r²SCAN gives Pd7BiP2 in I4/mmm an unscreened Drude plasma frequency ħω_p of 4.26 eV, a smallest principal value of unscreened ħω_p of 1.63 eV, a first (lowest) plasmon energy of 16.83 eV, a Q_LSP (−ε′/ε″) at 633 nm of 0.23, a solar absorptivity of the opaque material of 40 % and a VLT (10 nm film) of 30 %. r²SCAN predicts that Ba2Sn3Ge in Pmm2 has an unscreened Drude plasma frequency ħω_p of 3.94 eV, a smallest principal value of unscreened ħω_p of 2.98 eV, a first (lowest) plasmon energy of 10.54 eV, a solar absorptivity of the opaque material of 49 %, a VLT (10 nm film) of 33 % and a width of the hyperbolic region of 0.00 eV. r²SCAN predicts that ScTiPt6 in P4/mmm has an unscreened Drude plasma frequency ħω_p of 3.64 eV, a smallest principal value of unscreened ħω_p of 3.56 eV, a first (lowest) plasmon energy of 11.54 eV, a solar absorptivity of the opaque material of 41 %, a VLT (10 nm film) of 9 % and a width of the hyperbolic region of 0.00 eV. r²SCAN predicts that Ca4MgAu5 in P4/mmm has an unscreened Drude plasma frequency ħω_p of 6.39 eV, a smallest principal value of unscreened ħω_p of 6.20 eV, a first (lowest) plasmon energy of 10.64 eV, a Q_LSP (−ε′/ε″) at 633 nm of 0.63, a solar absorptivity of the opaque material of 27 % and a VLT (10 nm film) of 41 %. r²SCAN predicts that WAl6Ge in Pm-3 has an unscreened Drude plasma frequency ħω_p of 3.43 eV, a first (lowest) plasmon energy of 17.79 eV, a solar absorptivity of the opaque material of 42 %, a VLT (10 nm film) of 13 % and a mean imaginary dielectric constant ε₂ due to interband transitions at wavelengths of 800 to 2500 nm of 25. r²SCAN gives Y5Ru3Ga2 in I213 an unscreened Drude plasma frequency ħω_p of 1.83 eV, a first (lowest) plasmon energy of 14.16 eV, a solar absorptivity of the opaque material of 47 %, a VLT (10 nm film) of 20 % and a mean imaginary dielectric constant ε₂ due to interband transitions at wavelengths of 800 to 2500 nm of 29. r²SCAN gives Ba2Au3ZnGe4 in P-4m2 an unscreened Drude plasma frequency ħω_p of 4.49 eV, a smallest principal value of unscreened ħω_p of 2.82 eV, a first (lowest) plasmon energy of 12.06 eV, a Q_LSP (−ε′/ε″) at 633 nm of 0.17, a solar absorptivity of the opaque material of 42 % and a VLT (10 nm film) of 34 %. r²SCAN predicts that Mg2In in Immm has an unscreened Drude plasma frequency ħω_p of 8.08 eV, a smallest principal value of unscreened ħω_p of 7.79 eV, a first (lowest) plasmon energy of 11.39 eV, a Q_LSP (−ε′/ε″) at 633 nm of 1.4, a solar absorptivity of the opaque material of 16 % and a VLT (10 nm film) of 14 %.